Calculated properties

Compound; Space group; Case; Method; Remark; Result
alpha-Al2O3; R-3c; point defect Ta_{Al}, q = +1, S = 1/2, approximately C1 symmetry; PBEsol on HSE06 geometries; -; "total aluminum spin population 0.04 electrons; total oxygen spin population 0.28 electrons; total tantalum spin population 0.68 electrons"
elementary step AlI3* → AlI2* + I* on the Al/Ni-terminated NiAl(110) surface precovered by 1.2 iPr-amd nm⁻²; -; 1.64 nm² cell, iPr-amd: N,N'-diisopropylacetamidinate; r²SCAN+rVV10//rev-vdW-DF2; "the same calculation in rev-vdW-DF2 missed its lab check on clean surfaces' barriers; a bond is so stretched that an adsorbate may be little more than its pieces; an adsorbed state may be short-lived; it may split as it lands; no saddle was found on the path"; activation energy along the proposed path, from the adsorbed reactant 0.08 eV
the reaction cyclo[CH(SiH)CHCHCHCH]* → cyclo[CH(Si)CHCHCHCH]* + H* on Mo/Si-terminated tetragonal MoSi2(110); -; -; rev-vdW-DF2; -; "Si-H bond length in the transition state (breaking bond) 2.07 angstrom; imaginary frequency of the transition state (magnitude, rigid slab) 289 cm-1; q_Bader(ads) at the TS -0.34 e; ZPE correction to the forward barrier -0.06 eV"
the reaction Ti(CH3CH(CH3)O)4* → Ti(CH3CH(CH3)O)3(CH3C(CH3)O)* + H* on Si-terminated C54-TiSi2(111) precovered with 8.8 Si per nm²; -; 1.82 nm² cell; RPBE//rev-vdW-DF2; "the barrier may be too high, as the path starts above the reactants' lowest state; the search may have missed a lower arrangement of the layer; the reactant is unbound in this method, so this means little"; E_TS − E_IS, with the adsorbed reactant as initial state 1.68 eV
Co; P63/mmc; step running along [1-210] that results from misorientation towards (10-10) on the (10-11) surface, vicinal surface: (30-32), unreconstructed, step height: one layer, terrace width: 12.5 Å, terrace termination: short d_12, edge termination: 2nd lowest PBEsol energy, min. CN: 6 (Co); r²SCAN+rVV10 on rescaled PBEsol geometries; such dipoles came out smaller than the few measured ones; electric dipole moment of one repeat length of step (positive for work function change ΔΦ < 0) 0.202 D
monoclinic HfO2; -; nearest-neighbor S_{O}–Ta_{Hf} pair, charge -1, spin 1, on the O site with 3 Hf at a mean 2.08 Å, about C1 symmetry, nucleus: Ta with 6 O at 2.14 to 2.24 Å and 1 S at 2.33 Å, part of the defect and with the most spin; HSE06; -; "spin-up minus spin-down electron count in the atom's Voronoi cell 1.249 electrons; s-projected spin magnetization within the atom's PAW sphere 0.140 electrons; local p-channel spin population (PAW-sphere projection) 0.003 electrons; d contribution to the site's PAW-sphere spin magnetisation 1.183 electrons; f-electron spin density integrated over the atomic PAW sphere 0.001 electrons"
reaction NiCp(NO)(g) + 22/5 O2(g) → Ni(s) + 4 CO2(g) + CO(g) + 17/10 H2(g) + 1/2 N2(g) + 4/5 H2O(g); -; -; rev-vdW-DF2; this method missed its lab check, putting depositions too far uphill; "ΔE_elec of reaction -19.00 eV; ΔG at 200 °C with each gas at 1 bar -20.80 eV; ΔG at 300 °C with each gas at 1 bar -21.12 eV; ΔG at 400 °C with each gas at 1 bar -21.46 eV"
S substituting for O near the interface of amorphous HfO2 on single-layer WS2; -; within a-HfO2, 3.0 Å beyond interface 1, first shell of 3 Hf; HSE06+D3(BJ); "one site in one model; includes a wider rearrangement of the stack; not converged with the cell's size; this method missed its lab check; includes rebonding"; mass-weighted displacement ΔQ between charge states +4 and 0 25.3 amu^½ Å
O-covered Ru(10-10) (1.1 O atoms per nm² on the terrace); -; etch step *RuO3 + *O → RuO4(g) (the Ru is an adatom, and takes O from the terrace), 0.92 nm² surface cell; rev-vdW-DF2//r²SCAN+rVV10; "not checked against measurements; its electronic state is in doubt; r2SCAN+rVV10's magnetism here may be an artefact"; "energy change of reaction through to fully separated products 7.25 eV; reaction energy excluding product desorption 0.12 eV; desorption energy (E_des) of the gas-phase product 7.13 eV"
the reaction Ni(iPr-dad)2* → Ni(iPr-dad)* + iPr-dad* on Ni/Si-terminated NiSi(111) precovered with 3.9 CH3 per nm²; -; 1.54 nm² cell, iPr-dad: 1,4-diisopropyl-1,4-diazabutadiene; r²SCAN+rVV10//rev-vdW-DF2; "the same calculation in rev-vdW-DF2 missed its lab check on clean surfaces' barriers; DFT didn't follow the whole path"; "E_TS − E_IS, with the adsorbed reactant as initial state 1.48 eV; E_a,app (from the gas-phase reactant) 0.54 eV"
amorphous InGaZnO4 with 6.9 OH groups/nm²; -; "W atom (in C8H19N2OW; bonded to 2 N and O, and to 2 O of the surface) of the adsorbed product of the step O-W(NtBu)2(NMe2)* + H2O → O-W(NtBu)2(OH)* + HNMe2 (earlier: W(NtBu)2(NMe2)2 binds at O-H and loses NMe2 as HNMe2), adsorbate coverage of 0.86 per nm²"; r²SCAN ΔSCF on r²SCAN+rVV10 geometries; "its lab check passed, but had no case like this; one small patch, and a learned potential made the glass; the surface is metastable, as it has a lower form; its calibration, in a metal, may not carry over; the product may have lower forms; less sure for a transition metal in a compound"; BE(W 4f7/2) relative to E_vac of the surface prior to adsorption (single-line experimental calibration) 38.97 eV
Zn(C2H5)2* → Zn(C2H5)* + C2H5* on Mo(110) with 3.6 C2H5/nm² preadsorbed; -; surface cell area 1.12 nm²; harmonic transition-state theory on rev-vdW-DF2; "this method missed its lab check on clean surfaces' barriers; the layer rearranges into a higher form than its reference, and a lower one may exist; an adsorbed state may be short-lived; may be too fast, as any rise to the separated fragments isn't counted"; "log10 of the forward rate coefficient in s⁻¹ at 200 °C 12.8; log10 of the forward rate coefficient in s⁻¹ at 300 °C 12.8; log10 of the forward rate coefficient in s⁻¹ at 400 °C 12.9"
a-InGaO (In:Ga = 2:1); -; "H atom (neighbours In at 1.83 Å (which has 5 O), In at 1.98 Å (5 O); nearest O at 2.42 and 2.55 Å) at interstitial H (charge -1; as H on metal; nearest metals In at 1.8 Å, In at 2.0 Å, In at 3.0 Å, In at 3.4 Å and Ga at 3.5 Å)"; LAK on r²SCAN geometries; "such values missed their lab check, which had only other elements; a learned potential made the glass; usually not the lowest form at this charge; includes a lasting rearrangement of the glass"; "²H NMR quadrupolar coupling parameter C_Q 0.060 MHz; quadrupolar asymmetry 0.31"
a-GaZnO (Ga:Zn = 1:5); -; "O atom (bonded to 4 Zn; 3.25 Å from the defect) at interstitial H (charge -1; as a hydroxyl; nearest metals Zn at 2.3 Å, Zn at 2.4 Å, Zn at 2.5 Å, Ga at 2.5 Å and Zn at 2.7 Å)"; HSE06 on r²SCAN geometries; "such values missed their lab check; a learned potential made the glass; metals trap two of the electrons, and in HSE06 such forms are almost never as stable as charge +1; includes a lasting rearrangement of the glass"; ¹⁷O C_Q 1.17 MHz
adsorbed CH2CHCH2 on the (100) surface of iridium; -; surface cell area 1.19 nm²; RPBE//rev-vdW-DF2; -; "average formation energy per adsorbate with respect to CH4 and H2 gases, 0.8 adsorbates/nm² 2.48 eV; average formation energy per adsorbate with respect to CH4 and H2 gases, 1.7 adsorbates/nm² 2.51 eV; average formation energy per adsorbate with respect to CH4 and H2 gases, 2.5 adsorbates/nm² 2.53 eV; average formation energy per adsorbate with respect to CH4 and H2 gases, 3.4 adsorbates/nm² 2.57 eV; average formation energy per adsorbate with respect to CH4 and H2 gases, 4.2 adsorbates/nm² 2.93 eV; average formation energy per adsorbate with respect to CH4 and H2 gases, 5.0 adsorbates/nm² 3.28 eV"
Pt deposition on an Pt(111) substrate by thermal ALD with sequential exposures to PtF6 and then N2H4; -; doses: 10 Pa for 2 s then 100 Pa for 10 s, with 5 s purges; a mean-field microkinetic model on rev-vdW-DF2 (worse than guessing on published processes); "this model missed its lab check; the precursor may go on decomposing, so the real window may end far lower; the film may be impure; by-products leave only because the model's crowding weakens their binding; near this end, the outcome rests on a by-product's vapour pressure, which is very unsure"; ALD window start temperature (temperature scan 50 to 400 °C) 50 °C
wurtzite AlN; P63mc; nearest-neighbor Be_{Al}–Y_{Al} pair, charge 0, spin 1/2, about C1 symmetry, nucleus: Al with 4 N at 1.88 to 1.90 Å, 4.37 Å from the atom with the most spin; DD-PBE0 on HSE06 geometries; -; "²⁷Al C_Q -1.48 MHz; spin-up minus spin-down electron count in the atom's Voronoi cell 0.014 electrons"
Cu_1 on Nb(100); -; -; RPBE; the same calculation in r2SCAN+rVV10 missed its lab check on metal adatoms; adatom adsorption energy, E_ads = E(slab+atom) − E(slab) − E(atom) -3.083 eV
vacant oxygen site near the boundary between amorphous Al2O3 and the (-201) face of β-phase Ga2O3; -; within a-Al2O3, 5.0 Å beyond interface 1, first shell of 3 Al; HSE06; one site in one model; "net spin magnetic moment in charge state 0 0.00 μ_B; R_min(Al-Al) across the vacancy (charge 0) 2.52 angstrom"
MgO; Fm-3m; nearest-neighbor Al_{Mg}–V_{Mg} pair, charge +1, spin 1, about C2v symmetry, nucleus: Mg with 6 O at 2.05 to 2.14 Å, 2.14 Å from the atom with the most spin, mean of 4 alike; DD-PBE0 on HSE06 geometries; -; spin-up minus spin-down electron count in the atom's Voronoi cell -0.005 electrons
zircon-type HfSiO4; -; point defect Mn_{Hf}, charge +2, spin 5/2, about Cs symmetry, nucleus: Mn with 6 O at 1.85 to 2.07 Å, part of the defect and with the most spin; r²SCAN on HSE06 geometries; not checked against measurements; ⁵⁵Mn quadrupole coupling constant C_Q 24.7 MHz
tetragonal BaTiO3; P4mm; point defect Ce_{Ti}; HSE06; "the perfect host is probably unstable at 0 K; this charge state isn't settled"; "d_min(Ce–O), q = +1 2.14 angstrom; Ce dopant offset from the lattice site at q = +1 0.09 angstrom; d_min(Ce–O), q = 0 2.15 angstrom; Ce dopant offset from the lattice site at q = 0 0.09 angstrom"
chlorine-passivated Si0.5Ge0.5(100)-2×1 surface (one Cl on each dimer atom); -; "O atom (in Cl2MoO2; bonded to Mo) of reacted MoO2Cl2 (turned into Cl3MoO2 (with Cl from the slab, on Si)), adsorbate coverage of 0.82 per nm²"; r²SCAN+rVV10; "one random arrangement of the alloy; other products may be lower"; "O–Mo bond length 1.65 angstrom; z − z(top heavy atom of the adsorbate-free surface) 1.4 angstrom"
amorphous HfO2 on amorphous InGa3Zn2O8; -; "Ga atom (bonded to 5 O at 1.84 to 2.08 Å; 2.5 Å from the defect's centre; 5.7 Å into the amorphous InGa3Zn2O8 from the other interface) at an O vacancy with added 2 H (charge +4; 6.2 Å into the amorphous InGa3Zn2O8 from the interface) in a stack"; r²SCAN ΔSCF on HSE06 geometries; "atoms' shifts narrowly missed their lab check; one small model of the interface; includes a wider rearrangement of the stack; atoms move off their sites; the passivant doesn't stay bonded at the defect"; gallium 2p binding energy minus its average over the interior of the amorphous InGa3Zn2O8 lacking the defect 0.56 eV